Task: estimate the r2SCAN result for FeAl (Pm-3m) (in tension along [110], other stresses relaxed) (remark: a lower, probably false magnetic state was set aside; run without spin, though a magnetic state lies lower at the highest stress).
Answer: separation of the iron–aluminum neighbours most extended by the load at 0% applied tensile strain 2.459 Å, separation of the iron–aluminum neighbours most extended by the load at 1% applied tensile strain 2.472 Å, separation of the iron–aluminum neighbours most extended by the load at 2.5% applied tensile strain 2.491 Å and separation of the iron–aluminum neighbours most extended by the load at 5% applied tensile strain 2.525 Å